## Sc4AsS2 (Cmcm, #63)
DFT (r2SCAN) results
computed bandgap energy: 0.0 eV

## TiCo2Al, (100) surface slab, about 9 Å thick (on the ordered crystal's own axes), with Ga for the outermost Al
DFT-PBEsol results
remark: doubtful: the cells may be in different spin or electronic states, so their differences needn't come from the stated change
work function: 4.3 eV

## InAl3P4 (Pm)
DFT (r2SCAN) results
computed maximum gap around the Fermi energy: 1.869 eV
computed E_LUMO − E_HOMO: 1.869 eV

## Hf6C3N2O (P-1, #2), neutral nitrogen-on-carbon antisite (NC) (site 1 of 2), 36-atom cell, from the pure elements
hybrid DFT (HSE06) results
remark: doubtful: it includes the strain energy of another functional's geometry
formation energy: -1.0 eV

## Sn2GeSi2 (C2/m)
DFT-PBEsol results
a-axis length: 21.60 Å
b lattice parameter: 4.169 Å
length of lattice vector c: 5.945 Å
ρ_calc: 4.713 g/cm3
average nearest-neighbour interatomic distance: 2.470 Å
lattice parameter β (conventional cell): 105.3 deg

## Sc7Co2Se2 (Imm2), Bi substituting for Sc (next to 3 Se), 1 in 21
DFT (r2SCAN) results
electronic DOS in a window of about ±0.4 eV centered on the Fermi energy: 0.709 states/eV per atom

## SnGe4Si (I-4m2, #119)
DFT-PBEsol results
modulus of rigidity (Hill average): 39.70 GPa
Young's modulus (Voigt–Reuss–Hill average): 98.92 GPa
elastic tensor component C11: 120.1 GPa
elastic tensor component C12: 31.28 GPa
elastic tensor component C13: 44.48 GPa
elastic tensor component C33: 103.3 GPa

## YScNb2O8 (I-4)
LAK results
electron effective mass m*: 4.09 m₀

## CaAg2TeSe4 (Imma, #74), neutral tellurium-on-calcium antisite (TeCa), 32-atom cell
DFT (r2SCAN) results
electronic DOS in a window of about ±0.4 eV centered on the Fermi energy: 0.237 states/eV per atom

## thortveitite-type calcium pyroarsenate, (1 1 0) surface plane, 16.6 Å film
r2SCAN-L results
remark: doubtful: the cells may differ in a second way, such as a distortion that only some of them made, so their differences needn't come from the stated change
electron affinity (EA): 2.5 eV

## Au2SnBi, (001) surface slab, about 8 Å thick ({10-10} on the underlying hexagonal axes), with Sb for the outermost Bi
hybrid DFT (HSE06) results
electronic DOS in a window of about ±0.2 eV centered on the Fermi energy: 0.331 states/eV per atom

## 2H-tantalum diselenide, antimony atom occupying a selenium lattice site (SbSe), 6.25% Sb
rVV10 results
remark: doubtful: the cells may differ in a second way, such as a distortion that only some of them made, so their differences needn't come from the stated change
electronic DOS in a window of about ±0.4 eV centered on the Fermi energy: 0.703 states/eV per atom

## Sc3SiSe (P21/m), (100) surface, 14.9 Å film
r2SCAN+rVV10 results
electronic DOS in a window of about ±0.2 eV centered on the Fermi energy: 0.869 states/eV per atom

## CuCl4 (C2/m, #12)
HSE06+D3(BJ) results
magnetic moment: 0.2 Bohr magnetons per atom

## Mg3NiO4 (Pm-3m, #221), bismuth atom occupying a nickel lattice site (BiNi), 1 in 8
hybrid DFT (HSE06) results
remark: doubtful: it includes the strain energy of another functional's geometry
ΔE_sub: 6.8 eV

## Ti4InSiC2 (P-6m2, #187)
DFT (r2SCAN) results
atomic volume: 14 Å³/atom

## Ti3InS6 (R-3, #148), neutral missing titanium atom (VTi) (site 1 of 2), 40-atom cell
rMS-RPBEl results
remark: doubtful
electronic DOS in a window of about ±0.4 eV centered on the Fermi energy: 0.244 states/eV per atom

## Al6P2As3Sb (P3m1, #156), germanium atom occupying an arsenic lattice site (GeAs) (site 3 of 3), 1 in 9
SOGGA results
ΔE_sub: 1.4 eV

## BaZn3Ga (I4mm, #107), (1 0 0) surface plane, 6.7 Å film
DFT (r2SCAN) results
surface formation energy: 0.8 J/m2

## ordered InP0.25As0.5Sb0.25 (I-42m, #121), titanium atom occupying an indium lattice site (TiIn), 1 in 16
DFT (r2SCAN) results
net spin magnetic moment per cell: 0.936 μ_B
largest local spin magnetic moment μ_spin: 0.800 μ_B

## BaPdAg2Ga4 (R-3m, #166)
vdW-DF3-opt2 results
remark: doubtful: it includes the strain energy of another functional's geometry
ΔEf: -0.3 eV/atom

## IrGa2O6 (Pnnm, #58)
MACE-MPA-0 (machine-learned potential) results
modulus of rigidity (Hill average): 45.10 GPa
Young's modulus (Voigt–Reuss–Hill average): 117.1 GPa
VRH Poisson's ratio: 0.298
longitudinal sound speed in the polycrystalline material: 4.709 km/s
shear sound speed (polycrystalline): 2.526 km/s
ΘD (elastic): 375.8 K

## PtBi2 (platinum dibismuthide) (P-3m1, #164), antimony atom occupying a bismuth lattice site (SbBi), 16.7% Sb
hybrid DFT (HSE06) results
electronic DOS in a window of about ±0.4 eV centered on the Fermi energy: 0.441 states/eV per atom

## CoPSe (cobalt phosphoselenide) (P21/c, #14)
PET-OMat-S (machine-learned potential) results
remark: without LO-TO splitting
highest phonon wavenumber at q = 0 (without LO–TO splitting): 415 1/cm

## LaBiAl2O6 (R3)
DFT (r2SCAN) results
computed maximum gap around the Fermi energy: 3.892 eV
computed E_LUMO − E_HOMO: 3.892 eV

## NbPt4Pd2 (C2/m, #12)
PET-OMAD-S (machine-learned potential) results
compression modulus: 243 GPa

## SbN2F5 (Immm, #71), arsenic atom occupying a nitrogen lattice site (AsN), 1 in 8
MACE-MPA-0+D3(BJ) (machine-learned potential) results
ΔE_sub: 2.4 eV

## Hf2BN (Cmcm, #63)
DFT-PBEsol results
atomic volume: 12 Å³/atom

## InBi2Te4 (R-3m, #166)
r2SCAN+D3(BJ) results
electronic DOS in a window of about ±0.2 eV centered on the Fermi energy: 0.463 states/eV per atom

## CaPt2Ga2 (P4/nmm, #129)
DFT (r2SCAN) results
atomic volume: 19 Å³/atom

## CdCo2F6 (P-31m), (10-10) surface, 13.4 Å film
DFT (r2SCAN) results
remark: doubtful: the cell isn't fully relaxed
computed bandgap energy: 1.4 eV

## MgScIrNi (F-43m, #216), (1 1 0) surface plane, 6.6 Å film
DFT-PBEsol results
surface formation energy: 1.7 J/m2